First-principles data

PBE0-D3(BJ)//ωB97X-D3(BJ) predicts that the gas-phase dissociative electron attachment e⁻ + WCl5(SMe2) → WCl4(SMe2) + Cl⁻ (remark: not checked against measurements) has a thermochemical threshold at 0 K of -0.86 eV. r²SCAN gives an ordered alloy with Ge on 1 of 32 Si sites in silicon (space group Fd$\bar{3}$m) (cell formula Si$_{31}$Ge, SG I$\bar{4}$3m, charge 0, tensile axis [111], other σ$_{ij}$ = 0) a true axial stress σ$_{t}$ under 1% tensile strain of 1.90 GPa, a true axial stress σ$_{t}$ under 2.5% tensile strain of 4.66 GPa, a true axial stress σ$_{t}$ under 5% tensile strain of 8.98 GPa, a true axial stress σ$_{t}$ under 7.5% tensile strain of 12.8 GPa, a true axial stress σ$_{t}$ under 10% tensile strain of 16.1 GPa and a true axial stress σ$_{t}$ under 12.5% tensile strain of 18.7 GPa. r2SCAN with semicore states gives an O atom (bonded to 2 Ga and 1 Zn at 1.81 to 2.02 Å) in underdense amorphous InGaZnO$_{4}$ of density 5.53 g/cm³ (melt-quench model no. 5, without defects) (remark: such values missed their lab check; a learned potential made the glass) a ¹⁷O C_Q of 4.51 MHz. r2SCAN+rVV10 predicts that one Cl2 molecule in amorphous silicon oxycarbide with 9% C and no H (modelled as Si42C10O64) (at one cell's lowest site, centred 3.28 Å from the nearest atom of the undisturbed glass, closest contact Cl to O 2.73 Å, at rest) (remark: the glass is a bond-switching model; for the intact gas, which may also react with the glass) has a molecular Bader charge of -0.02 e, an internuclear distance of the molecule's bond of 1.989 Å, a maximum host-atom displacement of 0.02 Å and a host strain energy of 0.01 eV.